Calculated properties

Calculations on CaTlSeI (space group R3m) with LDA (VWN) yield a directionally averaged hole effective mass (harmonic mean) of 0.439 m_e. With r²SCAN+D3(BJ)-ATM, we obtain for K2NaRbAg2Bi2 (space group Pm) a directionally averaged hole effective mass (harmonic mean) of 1.795 m_e and a maximum phonon frequency at Γ (simulation cell) of 172.6 cm^-1. With r2SCAN, we obtain for MgScNO (space group Pmma, No. 51) a directionally averaged hole effective mass (harmonic mean) of 0.571 m_e. With SCAN+rVV10, we obtain for Cu2CdGeS2Se2 (space group Fmm2) a directionally averaged hole effective mass (harmonic mean) of 0.601 m_e.